First-principles data

With r²SCAN, we obtain for B2CSe (I-42d, tetragonal) (P = 5 GPa) (remark: without LO-TO splitting) an ω_max(Γ) of 995 cm-1.
Calculations on Ag2SbAlS4 (I-4, tetragonal) with HSE06 yield a calculated smallest valence-to-conduction band gap at the same k-point of 2.067 eV, a reciprocal of the direction-averaged inverse hole effective mass of 0.766 m₀, an elastic stiffness constant C11 of 62.46 GPa, an elastic stiffness constant C12 of 49.48 GPa, an elastic stiffness constant C13 of 49.73 GPa and an elastic stiffness constant C33 of 68.72 GPa.
Calculations on Rh2Ti (P2/m, monoclinic) with HISS yield a calculated band gap Eg of 0.00 eV.
Calculations on In3AlAs2SbP (Cm) with PBEsol yield an arithmetic mean of the Voigt and Reuss shear moduli of 27.75 GPa, a Hill-averaged Young's modulus of 71.70 GPa, a highest Gamma-point phonon wavenumber of the calculated cell of 362.2 cm-1, an E_mix (ref. In3AlAs2Sb2 and In3AlAs2P2, both Cmm2) of 14.78 meV atom⁻¹, a polycrystalline Poisson's ratio ν (Hill average) of 0.292 and an empirically estimated Vickers hardness of 4.190 GPa.